Simulation summary

| formula | symmetry | functional | remark | result |
|---|---|---|---|---|
| Cs2KPu3O12 | R-3m, no. 166 | HSE06 | - | calculated band gap 2.46 eV |
| Ti6MnIn2 | P-62m, no. 189 | r²SCAN | - | largest spin moment within a sphere 2.33 μB |
| KMnP4O12 | C2/m, no. 12 | r2SCAN+U shifted to the HSE06 gap | - | refractive index at long wavelengths 1.56; electronic permittivity 2.44; refractive index at 589 nm 1.58; birefringence at long wavelengths 0.051; birefringence at 589 nm 0.061; Abbe number 42 |
| Sr2Pt4CuAs3 | P-4m2, no. 115 | r²SCAN | - | states at Fermi level with spin-orbit coupling 0.42 per eV per atom |
| Cs2TcI5Br | I4mm, no. 107 | r2SCAN+rVV10 shifted to the HSE06 gap | - | calculated onset above band gap 0.27 eV; onset of direct absorption at 10 per μm 2.33 eV; direct absorption at 589 nm 0.94 per μm; efficiency of an ideal solar cell 0.5 μm thick by direct absorption 19.1 % |
| Ba2Mg(OH)6 | P2_1/c, no. 14 | r²SCAN | - | electrons per atom (filled shells, Ba 5p) 5.9; band centre from the valence band top (filled shells, Ba 5p) -9.99 eV; electrons per atom (filled shells, O 2p) 5.3; band centre from the valence band top (filled shells, O 2p) -1.80 eV; electrons per atom (filled shells, H 1s) 0.3; band centre from the valence band top (filled shells, H 1s) -4.70 eV |
| Ba3YGa2O8 | C2/m | r²SCAN | - | hole mass (along b) 2.1 m_e; hole mass (at 6° from a) 2.8 m_e; hole mass (at 6° from the normal to the ab plane) 15 m_e |
| TiCuSi | Pnma | r²SCAN | - | electrons per atom (filled shells, Ti 3d) 3.0; band centre from the Fermi level (filled shells, Ti 3d) -1.83 eV; electrons per atom (filled shells, Cu 3d) 9.6; band centre from the Fermi level (filled shells, Cu 3d) -4.12 eV; electrons per atom (filled shells, Si 3p) 3.4; band centre from the Fermi level (filled shells, Si 3p) -3.64 eV |
| Mn2CoPd | P4/mmm, no. 123 | r²SCAN | - | calculated band gap 0.00 eV |
| BaCu3S3 | R-3 | r²SCAN | - | reflectance (450 nm) 27 %; reflectance (550 nm) 19 %; reflectance (633 nm) 16 %; reflectance (650 nm) 16 % |
| SrNF | C2/m | r²SCAN | - | volume 15.9 Å³ per atom |
| C11H16O8 | P2_1, no. 4 | r2SCAN+rVV10 | - | calculated least direct gap 2.94 eV |
| Bi6MnSe10 | R-3m, no. 166 | r2SCAN+rVV10 | - | calculated least direct gap slope with log volume 3.85 eV; log moment slope with log volume 0.00; hydrostatic bulk modulus 32.8 GPa |
| KCrP2O5S2 | C2, no. 5 | r²SCAN | - | magnetic moment 0.27 μB per atom |
| Sm2Cu(SO4)2(TeO3)2 | P-1, no. 2 | r²SCAN | 4f levels left out | energy above hull 0.0 meV/atom; density 5.20 g/cm³; net moment without 4f moments 0.00 μB per formula unit; formation energy with spin-orbit coupling -1.972 eV/atom |
| Y3Sc | Pmmn, no. 59 | r²SCAN | - | magnetic moment 0.69 μB per atom |
| ordered NaAlTe1.5S0.5 | C2, no. 5 | r2SCAN+rVV10 | - | formation energy -0.95 eV per atom |
| La5Sb4S | I4/m | r2SCAN+rVV10 | - | electrons per atom (filled shells, La 5d) 2.0; electrons per atom (filled shells, La 4f) 0.2; band centre from the Fermi level (filled shells, La 4f) -1.85 eV; electrons per atom (filled shells, Sb 5s) 1.5; band centre from the Fermi level (filled shells, Sb 5s) -9.03 eV; electrons per atom (filled shells, Sb 5p) 3.7 |
| Sr2IrCuIn4 | Amm2 | r²SCAN | - | states at the Fermi level 0.45 per eV per atom |
| In2Ga3Bi | C2/m, no. 12 | r²SCAN | - | band centre from the Fermi level (filled shells, Ga 4p) -3.69 eV; electrons per atom (filled shells, Bi 6s) 1.7; band centre from the Fermi level (filled shells, Bi 6s) -10.71 eV; electrons per atom (filled shells, Bi 6p) 3.1; band centre from the Fermi level (filled shells, Bi 6p) -2.73 eV |
| BaNiCuP2 | I-4m2, no. 119 | r²SCAN | - | calculated band gap 0.00 eV |
| IrCuSn4 | I4_1/amd, no. 141 | r²SCAN | - | electrons per atom (filled shells, Sn 5p) 2.6; band centre from the Fermi level (filled shells, Sn 5p) -3.93 eV |
| SbAsTeSe2 | R3m, no. 160 | r2SCAN + spin-orbit coupling | - | valence spin splitting 53 meV; valence spin splitting coefficient α 1.6 eV Å; conduction spin splitting 8 meV; conduction spin splitting coefficient α 0.67 eV Å |
| C6H20N6O8Pt | P-1 | HSE06 | - | calculated band gap 4.77 eV |